First-principles data

[a collision-limit estimate on PBE0-D3(BJ) with Lindemann falloff] the gas-phase reaction Zn(C2H5)I → ZnI + C2H5 (remark: not checked against measurements): upper bound on the rate constant as log10(k/s⁻¹), 300 °C, 100 Pa N2 = -6.3
[HSE06 on r2SCAN geometries] amorphous In-Zn oxide (In:Zn = 5:1), O atom (bonded to 3 In; 2.72 Å from the defect) at an O vacancy (charge +2; the missing O was bonded to 3 In and 1 Zn; nearest metals Zn at 2.5 Å, In at 2.6 Å, In at 2.7 Å, In at 2.7 Å and In at 3.0 Å) (remark: such values missed their lab check; a learned potential made the glass): ¹⁷O QCC (C_Q) = 4.59 MHz
[binary-encounter-Bethe (BEB) theory on Hartree-Fock orbitals with an ωB97M-V threshold] gaseous AsCl, name: arsenic monochloride (remark: not checked against measurements): total electron ionization (EI) cross-section maximum = 7.29 Å², electron impact energy at maximum σ_ion = 60 eV
[hybrid DFT (HSE06)] BN (F-43m), vacancy of B, charge -1, spin 1, about Cs symmetry, nucleus: N with 4 B at 1.56 to 1.59 Å, 2.45 Å from the atom with the most spin, mean of 4 alike: nitrogen-14 hyperfine interaction tensor eigenvalue closest to zero = 2.42 MHz, intermediate-magnitude principal value of the ¹⁴N hyperfine tensor = 2.45 MHz, ¹⁴N HFC tensor principal value of greatest magnitude = 6.14 MHz, core-polarization correction to the ¹⁴N Fermi-contact hyperfine coupling = -1.11 MHz
[B3LYP-D4/C-PCM] the second transition state in the aqueous cleavage of the Si-N bond of Si(OSiH3)2(NH2)-NHSiH3 (a cluster model of silicon oxynitride) by H3PO4, 3 further explicit waters, etchant at 1 mol/L, associative path; at this point: 2 H transfers: r(Si–N_leaving) = 1.796 angstrom, magnitude of the imaginary frequency ν‡ = 925 cm-1
[DFT (r2SCAN)] bixbyite diindium trioxide (Ia-3, No. 206), Te_{O} defect, charge 0, atom: In with 5 O at 2.05 to 2.57 Å and 1 Te at 2.52 Å, 2.5 Å from the defect: QTAIM atomic charge of In in the ground state = 1.69 e, shift in the QTAIM atomic charge of In from its value in the defect-free crystal = -0.24 e
[LAK on r2SCAN geometries] GaAs (F-43m) with Zn on 1.56% of the Ga sites (3.4×10²⁰ cm⁻³), periodic array of neutral dopants, at the undoped r2SCAN lattice, no spin-orbit coupling (remark: not checked against measurements): valence band maximum relative to the Fermi level in the undoped crystal with the same hole density and a uniform neutralising background = 0.141 eV
[HSE06 on r2SCAN geometries] amorphous phase of In-Ga-Zn-O with 4:1:1 cation stoichiometry, O atom (bonded to 4 In; 3.18 Å from the defect) at an O vacancy holding one H (charge +1; as H on metal; the missing O was bonded to 3 In and 1 Zn; nearest metals Zn at 1.9 Å, In at 2.1 Å, In at 2.2 Å, In at 2.4 Å and In at 3.6 Å) (remark: such values missed their lab check; a learned potential made the glass): ¹⁷O QCC (C_Q) = -1.22 MHz
[DFT (r2SCAN)] amorphous gallium-zinc oxide (5:1 Ga:Zn), O atom (bonded to 3 Ga; to 4 Ga without the defect; 3.36 Å from the defect) at interstitial H (charge +1; as a hydroxyl; nearest metals Ga at 2.3 Å, Ga at 2.4 Å, Ga at 2.5 Å, Ga at 2.5 Å and Ga at 3.1 Å) (remark: such values missed their lab check; a learned potential made the glass): ¹⁷O QCC (C_Q) = 4.08 MHz, quadrupolar asymmetry = 0.10
[r2SCAN+rVV10] bare W(110), reaction SiH3(NSi2H6) → SiH2(NSi2H6)* + H* at a full inhibitor layer of (dimethylamino)trimethylsilane (bound by SiMe3(NMe2) → SiC5H14N* + ½ H2; 2.0 per nm²), 1.48 nm² cell (remark: the inhibitors move aside, over an unknown barrier): transition-state Si–H distance (reacting atoms) = 1.90 angstrom, transition-state Si–W distance (reacting atoms) = 2.62 angstrom, transition-state H–W distance (reacting atoms) = 3.04 angstrom
[PBE0-D3(BJ)/SMD//B3LYP-D4] oxidation of the Ge–H bond in the Ge cluster model GeH(GeH3)F-H by H2O2 in aqueous solution, etchant conc. 1 M, 3 added explicit waters, alternate to the lowest path located, single-step oxidation mechanism (remark: this method missed its lab check; ωB97M-V's barriers for Ge and SiGe are far above those from measured etch rates): Gibbs energy of activation at 25 °C taken as the largest increase from the reactants or any preceding minimum = 137.1 kJ/mol
[DFT (PBEsol)] Y-Ta co-doped m-Hf0.5Zr0.5O2 (P21/c), 12.5 cat% Y and 12.5 cat% Ta, zero stress, one Hf12Zr12Y4Ta4O64 special quasirandom structure (SQS) (remark: not checked against measurements): average high-frequency dielectric constant ε∞ = 5.15